Simulation summary

Calculations on an Au-on-Co substitution in B2 CoSi (12.5% Au) with DFT-LDA yield a DOS within ~0.4 eV of E_F of 0.839 states/eV per atom, a total magnetic moment per cell of 0.001 μ_B and a highest spin magnetic moment among all atomic sites of 0.000 μ_B.

With HSE, we obtain for a neutral C vacancy in C1 Si5 in Cmc21, no. 36 (60-atom cell) (remark: doubtful: the average over energy may be far from the value at the Fermi level itself, and can even change the other way) a DOS within ~0.4 eV of E_F of 0.028 states/eV per atom.

Calculations on As3 Ga2 In2 N1 in Pmm2, no. 25 with r²SCAN yield a DOS within ~0.4 eV of E_F of 0.047 states/eV per atom.

With rMS-RPBEl, we obtain for Al3 Sc12 Ti1 in P4/mmm, no. 123 a DOS within ~0.4 eV of E_F of 1.291 states/eV per atom.